When the reaction Hf-O + NH3 → Hf-NH2 + H-O of one molecule with one Hf-O bond in vitreous HfAl2O5 (product, typical 2.12 Å bond, attacked Hf [6 O], leaving O [2 Al, 1 Hf, 117° and 132° to the bond]) is calculated with r²SCAN+rVV10 (remark: a learned potential made the glass; other bonds change too; the attacked bond doesn't fully break), the interatomic distance from the attacked Hf center to the leaving-group O is 2.17 Å, the internuclear distance r between the attacked hafnium and the nitrogen of the attacking molecule is 2.36 Å, the distance between the N of the molecule and the transferred H is 3.34 Å and the leaving O–transferred H separation is 0.97 Å.